DFT results

Calculations on the band of the Si-O stretch of O bonded to Mo and Si (mixed with the Si-O stretch of OH bonded to Si; Mo-O stretch of O bonded to Mo and Si; one mode per cell) at the reacting site after the step O-MoCl4* + N2H4 → O-MoCl3(NHNH2)* + HCl (earlier: MoCl5 binds at O-H and loses Cl as HCl) on α-cristobalite SiO2(101) with 4.9 single silanols per nm² (1.6 nm² cell) with r2SCAN+rVV10 (remark: the product may have lower forms) yield a mean length of the bonds involved in the stretch of 1.630 Å, a bond-projected interatomic force constant in Cartesian coordinates of 21.2 eV/Å² and a contribution of the assigned motion to the band of 41 %.